DFT results

AsNb (I4$_{1}$md), +1% biaxial strain in the (001) plane
functional: WC
energy relative to the unstrained structure: 3.415 meV atom⁻¹
mean in-plane stress (negative in compression): 3.175 GPa

Cs2Pb2Br3Cl3 (R-3m), +2% biaxial strain in the (0001) plane, other dimensions held
functional: rev-vdW-DF2
energy relative to the unstrained structure: 4.386 meV atom⁻¹
mean in-plane stress (negative in compression): 0.839 GPa

SnSi2Ge3 (Imm2), -3% uniaxial strain along [010]
functional: GGA-PBEsol
energy relative to the unstrained structure: 8.502 meV atom⁻¹
uniaxial stress (tension positive): -3.942 GPa

β-NaFeO2-type GeN$_{2}$Zn, +2.4% biaxial strain in the (010) plane
functional: SevenNet-0 (machine-learned potential)
energy relative to the unstrained structure: 12.23 meV atom⁻¹
mean in-plane stress (negative in compression): 6.863 GPa

GeSi (Pm), -1% biaxial strain in the (001) plane
functional: Tersoff (force field)
energy relative to the unstrained structure: 2.738 meV atom⁻¹
mean in-plane stress (negative in compression): -2.075 GPa

Al$_{6}$InN$_{8}$Sc (R-3m), -1% biaxial strain in the (0001) plane
functional: GGA-PBE
energy relative to the unstrained structure: 3.537 meV atom⁻¹
mean in-plane stress (negative in compression): -6.198 GPa

MoSi$_{4}$W (P2), +0.8% biaxial strain in the (010) plane
functional: GGA-PBEsol
energy relative to the unstrained structure: 2.638 meV atom⁻¹
mean in-plane stress (negative in compression): 4.045 GPa

SnTaTe$_{4}$, 2D sheet, +3% biaxial strain in its plane
functional: PET-OMAD-S (machine-learned potential)
energy relative to the unstrained structure: 11.97 meV atom⁻¹
average in-plane stress (tensile positive): 1.338 N/m

As$_{4}$BIn$_{3}$ (Pm), +4.5% uniaxial strain along [010]
functional: PET-OMat-S (machine-learned potential)
energy relative to the unstrained structure: 9.696 meV atom⁻¹
uniaxial stress (tension positive): 2.735 GPa

Cd$_{2}$S$_{3}$Se$_{2}$Zn$_{3}$ (R3m), +3% uniaxial strain along [0001], other dimensions held
functional: LDA
energy relative to the unstrained structure: 7.786 meV atom⁻¹
uniaxial stress (tension positive): 3.664 GPa

As$_{2}$Ga$_{2}$In$_{3}$P$_{3}$ (Imm2), -0.5% biaxial strain in the (001) plane
functional: SevenNet-l3i5 (machine-learned potential)
energy relative to the unstrained structure: 0.401 meV atom⁻¹
mean in-plane stress (negative in compression): -0.506 GPa

C$_{4}$Hf$_{2}$NbTa (C2/m), +1.12% shear strain between [010] and [100]
functional: MACE-MPA-0 (machine-learned potential)
energy relative to the unstrained structure: 1.029 meV atom⁻¹
shear component of the stress tensor: 2.489 GPa

fluorite-type CoSi$_{2}$, +2.4% uniaxial strain along [111], other dimensions held
functional: CHGNet 0.3.0 (machine-learned potential)
energy relative to the unstrained structure: 4.433 meV atom⁻¹
uniaxial stress (tension positive): 5.320 GPa

AlAs$_{4}$GaIn$_{2}$ (Pm), +2.25% biaxial strain in the (010) plane
functional: PBEsol+D3
energy relative to the unstrained structure: 9.652 meV atom⁻¹
mean in-plane stress (negative in compression): 2.611 GPa

ZnMn2Te4 (Fd-3m), +1.6% biaxial strain in the (110) plane
functional: SevenNet-l3i5 (machine-learned potential)
energy relative to the unstrained structure: 3.633 meV atom⁻¹
mean in-plane stress (negative in compression): 1.306 GPa

MgO$_{3}$Zn$_{2}$ (R3), +2.4% biaxial strain in the (0001) plane, other dimensions held
functional: MACE-MPA-0 (machine-learned potential)
energy relative to the unstrained structure: 12.16 meV atom⁻¹
mean in-plane stress (negative in compression): 6.145 GPa